Calculated properties

Task: estimate the r2SCAN+D3(BJ)-ATM result for AgH<sub>3</sub>NBr (010) (space group P2<sub>1</sub>/m, no. 11) (t<sub>film</sub> = 5.9 Å).
Answer: γ<sub>surf</sub> 0.20 J/m^2

Q: What does r2SCAN give for the Sb<sub>Te</sub> defect (next to 4 Cd) in HgCd<sub>3</sub>SeTe<sub>3</sub> (space group P3m1, no. 156) (sublattice concentration 1/12)?
A: The lattice parameter a is 4.545 Å, the unit-cell parameter c is 15.02 Å, the ⟨d<sub>NN</sub>⟩ (dopant site, 4-fold coordination) is 2.760 Å and the ΔV/V (per-atom volumes) is -0.381 %.

Q: What does PBEsol give for a neutral vanadium-on-cobalt antisite defect in CoMoV<sub>2</sub> (space group Fm-3m, no. 225) (32-atom cell, μ<sub>i</sub> = μ<sub>i</sub>(pure element))?
A: The defect formation energy is -0.32 eV.

Task: estimate the r2SCAN result for AgPt<sub>4</sub> (110) (space group I4/m, no. 87) (t<sub>film</sub> = 13.3 Å).
Answer: γ<sub>surf</sub> 2.28 J/m^2

Task: estimate the r2SCAN result for the v<sub>Cu</sub> (q = 0) defect (site 2 of 3) in Al<sub>6</sub>Cu<sub>5</sub>Ni (space group Cmmm, no. 65) (periodic cell with 36 atoms).
Answer: density of states within about 0.4 eV of the Fermi energy 0.206 states/eV per atom

Task: estimate the r2SCAN result for Ag<sub>7</sub>Pt<sub>3</sub> (space group Pmm2, no. 25).
Answer: density of states within about 0.2 eV of the Fermi energy 0.473 states/eV per atom

Q: What does r2SCAN give for Co<sub>2</sub>Fe<sub>2</sub>Ge (0001) (space group R-3m, no. 166) (t<sub>film</sub> = 8.2 Å)?
A: The work function is 3.98 eV.

Q: What does HSE06 give for Pd<sub>3</sub>Pt<sub>4</sub> (100) (space group Immm, no. 71) (t<sub>film</sub> = 5.5 Å)?
A: The calculated E<sub>g</sub> is 0.00 eV.

Task: estimate the optB88-vdW result for AlPtSr<sub>2</sub> (11-20) (space group R3m, no. 160) (t<sub>film</sub> = 4.3 Å).
Answer: work function 2.68 eV

Task: estimate the PBEsol result for an ultrathin sheet of Mo<sub>2</sub>TiS<sub>5</sub>Se (remark: doubtful).
Answer: valence band maximum below the vacuum level 5.90 eV

Task: estimate the HSE06 result for the v<sub>Sc</sub> (q = 0) defect (next to 10 Cu and 8 Ni) in Cu<sub>5</sub>Ni<sub>5</sub>Sc<sub>2</sub> (space group Pmmm, no. 47) (24-atom cell, μ<sub>i</sub> = μ<sub>i</sub>(pure element)) (remark: doubtful: it includes the strain energy of another functional's geometry).
Answer: defect formation energy 3.37 eV

Task: estimate the EAM (force field) result for Pd<sub>3</sub>Fe (11-20) (space group R-3m, no. 166) (t<sub>film</sub> = 4.1 Å).
Answer: γ<sub>surf</sub> 1.84 J/m^2

Task: estimate the r2SCAN+D3(BJ) result for the v<sub>Si</sub> (q = 0) defect in silicon phosphide (SiP) (space group P-3m1, no. 164) (periodic cell with 36 atoms).
Answer: average displacement of first-nearest-neighbor atoms away from the defect site -0.597 Å and max. displacement of host atoms 1.131 Å

Q: What does r2SCAN give for the v<sub>S</sub> (q = 0) defect (3-fold site) in AuNi<sub>4</sub>S<sub>8</sub> (space group F-43m, no. 216) (periodic cell with 26 atoms)?
A: The average displacement of first-nearest-neighbor atoms away from the defect site is 0.089 Å and the max. displacement of host atoms is 0.128 Å.

Q: What does r2SCAN+SOC give for RhCa<sub>8</sub> (111) (space group Fm-3m, no. 225) (t<sub>film</sub> = 12.7 Å) (remark: doubtful)?
A: The density of states within about 0.2 eV of the Fermi energy is 0.932 states/eV per atom.

Task: estimate the PBEsol result for MoTiHf<sub>2</sub>N<sub>2</sub> (space group Amm2, no. 38).
Answer: calculated E<sub>g</sub> 0.00 eV

Task: estimate the PBEsol result for SrBa<sub>3</sub>SeTe<sub>3</sub> (space group Amm2, no. 38).
Answer: volume 38.8 Å³ per atom

Task: estimate the SG4 result for K at the Ti position (15-fold site) in Ti₅Sn₃ (space group P6₃/mcm) (1 in 20) (remark: doubtful: it includes the strain energy of another functional's geometry).
Answer: substitutional energy 3.15 eV

Q: What does r2SCAN give for Ti<sub>8</sub>C<sub>3</sub>N<sub>2</sub> (space group C2/m, no. 12)?
A: The volume is 12.0 Å³ per atom.

Q: What does PET-MAD-S 1.6 (machine-learned potential) give for InCaSrN (space group Cmcm, no. 63)?
A: The lowest optical-branch frequency at the BZ center (negative for an imaginary mode) is 46.05 cm⁻¹.

Q: What does r2SCAN give for Ti<sub>8</sub>Si (100) (space group I4/mmm, no. 139) (t<sub>film</sub> = 17.2 Å)?
A: The calculated E<sub>g</sub> is 0.00 eV.

Q: What does LDA give for the Cr<sub>Ta</sub> defect in C15 Co<sub>2</sub>Ta (sublattice concentration 1/8) (remark: doubtful: it includes the strain energy of another functional's geometry)?
A: The substitutional energy is 1.30 eV.

Task: estimate the PBEsol result for the Ni<sub>Au</sub> defect in L12 Cu<sub>3</sub>Au (sublattice concentration 1/8) (remark: doubtful).
Answer: substitutional energy 0.20 eV

Task: estimate the r2SCAN result for Cu<sub>5</sub>Rh (100) (space group Cmmm, no. 65) (t<sub>film</sub> = 3.7 Å).
Answer: γ<sub>surf</sub> 1.89 J/m^2

Q: What does WC give for Ga substituting for Ge in Bi2Ge3O9 (space group P63/m) (1 in 6) (remark: doubtful)?
A: The total spin moment m<sub>s</sub> of the cell is 0.377 Bohr magnetons and the largest local spin magnetic moment μ<sub>spin</sub> is 0.026 Bohr magnetons.

Q: What does LDA give for GaFe<sub>3</sub>Si<sub>2</sub> (space group P6/mmm, no. 191) (remark: doubtful: it includes the strain energy of another functional's geometry)?
A: The formation energy per atom is -0.40 eV/atom.

Q: What does PBEsol give for the Br<sub>Cu</sub> defect in CuLaO<sub>3</sub> (space group R-3c, no. 167) (sublattice concentration 1/8) (remark: doubtful)?
A: The substitutional energy is 2.56 eV.

Task: estimate the r2SCAN result for WTi2SiC4 (space group P3m1).
Answer: lattice parameter a 3.241 Å and unit-cell parameter c 10.85 Å

Q: What does MACE-MPA-0 (machine-learned potential) give for La4Co2Zn3 (space group P2/m)?
A: The B<sub>0</sub> is 46 GPa.

Q: What does HSE06 give for InRuZr (space group Cmcm, no. 63)?
A: The density of states within about 0.2 eV of the Fermi energy is 0.530 states/eV per atom.

Q: What does optPBE-vdW give for ordered Cd<sub>0.8</sub>Hg<sub>0.2</sub>O (space group C2/m, no. 12)?
A: The density of states within about 0.2 eV of the Fermi energy is 0.297 states/eV per atom.

Task: estimate the GAM result for the v<sub>Ge</sub> (q = 0) defect in NiRuGe<sub>4</sub> (space group Fmmm, no. 69) (periodic cell with 24 atoms).
Answer: density of states within about 0.4 eV of the Fermi energy 0.449 states/eV per atom